First-principles data

DD-PBE0 on HSE06 geometries gives the V_Ga–Si_Ga pair in monoclinic Ga2O3 (charge -1, spin 1/2, on the Ga site with 4 O at a mean 1.84 Å and the Ga site with 4 O at a mean 1.84 Å, about Cs symmetry, nucleus: Ga with 6 O at 1.91 to 2.12 Å, 2.01 Å from the atom with the most spin) (remark: this charge is never the stable one) a ⁶⁹Ga quadrupole coupling constant of 11.4 MHz and a spin-up minus spin-down electron count in the atom's Voronoi cell of -0.007 electrons.
PW6B95-D3(BJ)//ωB97X-D3(BJ) (ωB97X-V for some structures) predicts that the product complex of the gas-phase ligand exchange Mo(N(CH3)2)4 + BH3 → MoH(N(CH3)2)3 + BH2N(CH3)2 (singlet) (remark: not checked against measurements) has a relative enthalpy at 298 K (vs. separated reactants) of -154.2 kJ/mol.